formula & space group & case & theory & remark & result \\
\hline
orthorhombic As1 Ge1 Se1 & Pnna & (001) surface & DFT (r2SCAN) & on (001), next to Ge and Se & barrier to splitting gaseous H2 in r2SCAN 1.936 eV; energy of H2's fragments side by side in r2SCAN 1.31 eV; transition-state energy for splitting H2 in r2SCAN 1.94 eV \\
orthorhombic Ca2 Ga3 & Immm & (112) surface & DFT (r2SCAN) & on (112), next to Ca & barrier to splitting gaseous H2 in r2SCAN 0.148 eV; barrier to splitting adsorbed H2 in r2SCAN 0.27 eV; transition-state energy for splitting H2 in r2SCAN 0.15 eV \\